DFT results

When AlHO$_{3}$Sr$_{2}$ in I4mm, No. 107 is calculated with r2SCAN meta-GGA (remark: without LO-TO splitting), the highest phonon wavenumber at q = 0 (without LO–TO splitting) is 949 cm⁻¹. We ran r2SCAN+D3(BJ)-ATM on Cs2SeF2Br3Cl in Fmm2 and found that its average electron effective mass is 0.67 m_e.